{"compound": "Na4Mg2Zn2Sb3As", "space_group": "Fmm2", "method": "PBEsol", "harmonic mean of the directional hole effective masses [m_e]": 0.156, "Γ-point frequency of the computational cell's topmost phonon branch [cm⁻¹]": 280.8}
{"compound": "Mg3Be4Se2Te5", "space_group": "R3m", "method": "AK13", "harmonic mean of the directional hole effective masses [m_e]": 0.665}
{"compound": "ZnK2MgF6", "space_group": "Fm-3m", "method": "PBEsol", "remark": "doubtful", "harmonic mean of the directional hole effective masses [m_e]": 4.590}
{"compound": "InSc2F7", "space_group": "Cmmm", "method": "r2SCAN", "harmonic mean of the directional hole effective masses [m_e]": 2.997}
{"compound": "MgLi2SnSe3Te", "space_group": "Cm", "method": "WC", "remark": "doubtful", "harmonic mean of the directional hole effective masses [m_e]": 0.943}
{"compound": "Al5In2Sb7", "space_group": "R3m", "method": "GAM", "harmonic mean of the directional hole effective masses [m_e]": 0.075}
{"compound": "PtS2O8", "space_group": "C2/m", "method": "SCAN+rVV10", "remark": "doubtful: it relaxed to a cell whose proportions differ from the given one's by over 8%", "harmonic mean of the directional hole effective masses [m_e]": 4.064}
{"compound": "MoYN3", "space_group": "Ama2", "method": "PBEsol", "harmonic mean of the directional hole effective masses [m_e]": 0.829, "G_VRH [GPa]": 62.14, "modulus of elasticity (Hill average) [GPa]": 161.7, "ν (Hill average)": 0.301, "longitudinal sound velocity vl (polycrystalline) [km/s]": 6.449}